{"formula": "C2H8ClNOSn", "sg": "P-1", "xc": "G0W0+BSE", "binding energy of the lowest Q = 0 exciton [eV]": 1.517, "energy of the first bright exciton [eV]": 4.285, "refractive index n at 589 nm with electron-hole interaction": 1.705}
{"formula": "tetragonal CoNiP", "sg": "P4/nmm", "xc": "PBEsol", "formation enthalpy [eV atom⁻¹]": -0.59}
{"formula": "Cd3ZnSTe3", "sg": "R3m", "xc": "PBEsol", "K0 [GPa]": 47}
{"formula": "B6P3AsSb2", "sg": "P3m1", "xc": "r2SCAN", "electron band mass [m_e]": 0.35}
{"formula": "orthorhombic La2NiCu", "sg": "Amm2", "xc": "OFR2", "remark": "doubtful: it includes the strain energy of another functional's geometry", "formation enthalpy [eV atom⁻¹]": -0.23}
{"formula": "rhombohedral Ba2LaRuO6", "sg": "R-3", "case": "uniaxially strained by -0.8% along [1-100]", "xc": "vdW-DF2", "net magnetization [μB/atom]": 0.30}
{"formula": "tetragonal RhNi3Cu4", "sg": "I4/mmm", "case": "at 15 gigapascals", "xc": "SevenNet-0 (machine-learned potential)", "volume [A^3/atom]": 11.0}
{"formula": "monoclinic InGaAl2BSb5", "sg": "Cm", "xc": "HSE06", "calculated electronic band gap [eV]": 0.65}